1. Na₂TlPSe₄ [I-42m]: HSE12s calculated Eg (direct) 2.827 eV